Simulation summary

* Al-terminated θ-CuAl2(001) slab with one Nb-for-Al substitution in its top atomic layer, structural relaxation displaces niobium from the site: rev-vdW-DF2 height of the niobium atom over the uppermost atoms of the pristine surface -0.16 Å, Nb displacement from the ideal lattice site 0.96 Å, minimum Nb–Al interatomic distance 2.64 Å, minimum Nb–Cu interatomic distance 2.83 Å, Bader net atomic charge Q(Nb) -0.24 e, maximum host-atom displacement Δr_max 1.06 Å
* cubic diamond (C), V_C-Be_C associate, total magnetic moment 1 μB for q = -1 and 2 μB for q = -2: r²SCAN (remark: such values missed their lab check) FWHM at 0 K of the luminescence from electron capture by a centre of charge -1 0.18 eV
* In2O3 (Ia-3) doped with rhenium to 9.5×10²⁰ cm⁻³ (3.12% of the indium sites), neutral dopants periodically arranged on sites of symmetry -3 with 6-fold oxygen coordination, undoped lattice constants from r2SCAN, SOC omitted: HSE06 on r2SCAN geometries (remark: not checked against measurements) computed mean energy of the majority-spin Re d level in the gap relative to the VBM 1.33 eV, computed E_min(Re d, majority spin, gap) − E_VBM 1.21 eV, computed highest energy of the majority-spin Re d-like gap state above the top of the valence band 1.38 eV, occupancy of the majority-spin in-gap Re d level 100 %, Re contribution to the Re d level within the band gap, majority-spin channel 64 %
* otherwise bare GaAs(110), reaction H* + H* → H2(g) (recombinative desorption) at two bonded surface atoms (Ga-H and N-H), in-plane supercell area 1.35 nm²: transition-state theory on RPBE//r2SCAN+rVV10 (remark: r2SCAN+rVV10 missed its lab check on barriers) lg(k/s⁻¹) at 400 °C -0.4, lg(k/s⁻¹) at 550 °C 2.1, lg(k/s⁻¹) at 700 °C 3.9
* α-quartz SiO2 (P3221), Al on Si's site next to a vacancy of O, net spin 1 μB at charge 0 and 0 μB at charge -1: HISS (remark: one charge is never the lowest (negative U); such barriers missed their lab check, and real ones can be far lower) classical barrier for electron capture at charge state 0 (configuration-coordinate diagram) 0.62 eV, Marcus electron-capture barrier, q = 0 0.76 eV, nonradiative hole capture barrier in the Marcus approximation, charge state -1 before capture 0.60 eV
* alpha-Ga2O3 (R-3c), C on O's site, charge -1, 1 unpaired electron, no free-carrier scattering, 1e20 defects/cm³: PBEsol (partly with r2SCAN force constants) + T-matrix and Boltzmann transport (remark: the same calculation in r2SCAN missed its lab check on dopants that give free carriers; the defect's scattering is probably a little low; leaves out scattering by the defect's spin or reorientation; the change in the bonds probably reaches beyond the atoms calculated) in-plane (⊥ c) lattice thermal conductivity at room temperature 14.3 W m⁻¹ K⁻¹, κph(300 K) along c 14.7 W m⁻¹ K⁻¹
* gaseous InClI2, name: chlorodiiodoindium: G0W0@ωB97X-D3(BJ)//ωB97X-D3(BJ) electron binding energy of occupied level 1, numbered downward from the highest with degenerate levels taken together 10.2 eV
* single Sn atom adsorbed on monolayer WSe2: r2SCAN+rVV10 (remark: this method missed its lab check on metal adatoms) adsorption energy referenced to the isolated gas-phase atom (negative if bound) -0.982 eV
* Ti3AlC(001)/monoclinic HfO2(001)/Ti3AlC(001), added O atom (bonded to 1 Al at 1.86 Å and 2 Hf at 2.02 to 2.20 Å; 1.9 Å into the monoclinic HfO2(001) from the electrode's outer plane) at interstitial O (1.9 Å into the monoclinic HfO2(001) from the electrode's outer plane) in a stack: r²SCAN (remark: one small model of the interface; the stack's own moments are left out) net atomic charge of O from Bader analysis of the ground state -1.53 e, electron accumulation on the atom upon its core ionization, counted over bands within approx. 1 eV of the Fermi level 0.00
* monoclinic ZrO2, Ga_Zr-C_O associate, charge +2, at a 3-fold site of O, C1 symmetry, atom: the defect's C, with 2 O, 1 Ga and 1 Zr as neighbours: r²SCAN Einstein frequency along the stiffest axis (all other atoms fixed) 1032 1/cm, ν̃_E (intermediate-stiffness axis, all other atoms fixed) 965 1/cm, Einstein wavenumber along the softest principal axis (all other atoms fixed) 435 1/cm
* (2×1)-reconstructed Si(100) surface with each dimer atom capped by a single H, etch step Br2(g) → Br (held as an anion, near the surface but with no covalent bond to it) + Br (on a further Si and a further Si), with the surface's Si-Si parted (the first reaction of Br2 near the Si-Si back bond of (*Si)2(*SiH)SiBr), A_cell = 1.18 nm²: r2SCAN+rVV10 (remark: this method missed its lab check on barriers; another bond may react more easily) E_act (adsorbed reactants → TS) 0.37 eV, ΔETS vs. isolated reactants 0.00 eV, energy barrier for the reverse reaction 0.05 eV, overall reaction barrier, taken as the greatest climb from any state to one after it 0.37 eV
* InGaZnO4 (P2/m), F_i-Si_Ga associate, cation-ordered structure, total magnetic moment 1 μB for q = +1 and 0 μB for q = 0, metastable configuration at q = 0: HSE (remark: the same atoms are lower as another defect) ε(0/1+) − Ev 0.63 eV, Ec − ε(0/1+) 2.39 eV